Within DFT-r2SCAN, PtTbSi (space group #62) (remark: metallic, and in good metals electrons carry most of the heat) is found to have a bulk/shear modulus ratio of 2.07, a v_l of 4.50 km/s, a sound velocity v_T (shear mode) of 2.44 km/s, an average acoustic velocity of 2.72 km/s, a Debye temp. of 305 K and a minimum lattice thermal conductivity of 0.74 W m⁻¹ K⁻¹.
PrPoCl (space group #129) was studied in r2SCAN+rVV10, where its DOS effective mass m_d* of the conduction band equals 0.45 m0, its conduction band effective density of states N_c at 300 K equals 7.5e+18 cm⁻³, its energy offset of the second conduction band from the first equals 1.00 eV, its effective mass (holes) equals 0.37 m0, its effective hole mass for density of states calculations equals 0.87 m0 and its effective DOS N_v (T = 300 K) equals 2e+19 cm⁻³.
Within DFT-r2SCAN, BePt₄Ce₂Si₃ (space group #115) is found to have a distance between the nearest platinum and silicon atoms of 2.41 Å, a distance between the nearest platinum and beryllium atoms of 2.42 Å and a distance between the nearest cerium and beryllium atoms of 3.16 Å.
Within DFT-r2SCAN, Ag₅YLa₄ (space group #123) is found to have an imaginary part of the interband dielectric function at 0.5 eV of 39, an imaginary part of the interband dielectric function at 0.75 eV of 33, an imaginary part of the interband dielectric function at 1 eV of 25, an imaginary part of the interband dielectric function at 1.25 eV of 19, an imaginary part of the interband dielectric function at 1.5 eV of 14 and an imaginary part of the interband dielectric function at 2 eV of 9.9.